Computed values

Calculations on a Zn atom (bonded to 4 O and 1 H; to 4 O without the defect; 1.87 Å from the defect) at interstitial H (charge -1; as H on metal; nearest metals In at 1.8 Å, Zn at 1.9 Å, Zn at 2.1 Å, In at 2.9 Å and In at 2.9 Å) in amorphous ternary oxide containing indium and zinc in a mole ratio of 1 to 2 with r2SCAN (remark: not checked against measurements; a learned potential made the glass; usually not the lowest form at this charge; without the cell's charged background, about 0.2 eV higher per unit of positive charge; with the core hole its sign may differ) yield an initial-state zinc 1s core-electron binding energy minus its mean value in the film without defects of -0.10 eV and a Zn 1s binding energy shift without final-state effects, relative to the same atom in the absence of the defect of 0.01 eV.
Calculations on a Zn atom (bonded to 3 O; to 4 O without the defect; 1.62 Å from the defect) at an O vacancy (charge 0; the missing O was bonded to 1 Ga and 2 Zn; nearest metals Ga at 1.5 Å, Zn at 1.6 Å, Zn at 1.7 Å, Zn at 3.5 Å and Zn at 3.6 Å) in amorphous ternary oxide containing gallium and zinc in a mole ratio of 1 to 1 with r2SCAN (remark: not checked against measurements; a learned potential made the glass; with the core hole its sign may differ) yield an initial-state zinc 1s core-electron binding energy minus its mean value in the film without defects of 0.77 eV and a Zn 1s binding energy shift without final-state effects, relative to the same atom in the absence of the defect of 1.08 eV.